DFT results

Ca2BiCl (R-3m) | r2SCAN+rVV10 | lowest Γ-point optical vibrational wavenumber 54 cm-1 | highest Γ-point phonon frequency including LO–TO splitting 207 cm-1
Ca2SbBr (R-3m) | r2SCAN+rVV10 | lowest Γ-point optical vibrational wavenumber 56 cm-1 | highest Γ-point phonon frequency including LO–TO splitting 231 cm-1
sodium hexafluorotitanate (P321) | r2SCAN+rVV10 | lowest Γ-point optical vibrational wavenumber 48 cm-1 | highest Γ-point phonon frequency including LO–TO splitting 684 cm-1
cubic potassium hexafluorosilicate | r2SCAN+rVV10 | lowest Γ-point optical vibrational wavenumber 85 cm-1 | highest Γ-point phonon frequency including LO–TO splitting 811 cm-1